Calculated properties

[transition-state theory on optB88-vdW//r²SCAN+rVV10] amorphous TiO₂ surface with an OH density of 4.1 nm⁻², bis(acetylacetonato)dicarbonylruthenium adsorbed, lateral cell area: 1.46 nm² (remark: not checked against measurements; a lower, reacted state exists; one patch of a glass that a learned potential made): Arrhenius activation energy of molecular desorption (250 °C) = 1.34 eV, log10 of the rate constant of molecular desorption in s⁻¹ (150 °C) = 4.4, log10 of the rate constant of molecular desorption in s⁻¹ (250 °C) = 7.4, log10 of the rate constant of molecular desorption in s⁻¹ (350 °C) = 9.5, log10 of the rate constant of molecular desorption in s⁻¹ (450 °C) = 11.0
[transition-state theory on r²SCAN+rVV10] Pt(111) (clean surface), reaction C6H15O3Si* + H2 → Si(nPr)(OMe)3 + H* at a full inhibitor layer of trimethoxy(propyl)silane (bound by Si(nPr)(OMe)3 → SiC6H15O3* + ½ H2; 1.8 per nm²), A = 1.67 nm², P = 10 Pa (remark: this method missed its lab check on layers' densities and losses): Arrhenius activation energy of desorption of the gaseous product (250 °C) = 1.25 eV, log10 of the prefactor of desorption of the gaseous product in s⁻¹ (250 °C) = 18.6, log10 of the rate constant of desorption of the gaseous product in s⁻¹ (250 °C) = 6.5
[transition-state theory on rev-vdW-DF2//r²SCAN+rVV10] amorphous Al2O3 with 7.2 OH per nm², reaction O-H* + MoO2Cl2 → O-MoO2Cl* + HCl at a full inhibitor layer of pinacolborane (bound by HBpin + H* → BC6H12O2* + H2; 2.7 per nm²), less one molecule per cell,, 1.11 nm² cell, gas at 10 Pa (remark: not checked against measurements; one patch of a glass that a learned potential made; other bonds change too; the slab has a lower form; with estimated vibrations): log10 of the reverse rate constant in s⁻¹ (400 °C) = 5.3, Arrhenius activation energy of desorption of the gaseous product (400 °C) = 0.70 eV, log10 of the rate constant of desorption of the gaseous product in s⁻¹ (400 °C) = 10.9
[HSE06-D3(BJ)//r²SCAN+rVV10] OH-covered wurtzite CoO(0001) (5.7 bridging OH/nm²) as a model for the native oxide on Co, tetrakis(dimethylamido)hafnium adsorbed on a full inhibitor layer of (dimethylamino)trimethylsilane (bound by SiMe3(NMe2) + H* → SiC3H9* + C2H7N; 2.8 per nm²), less one molecule per cell,, lateral cell area: 1.40 nm² (remark: not checked against measurements): molecular adsorption energy (negative if bound) = -0.79 eV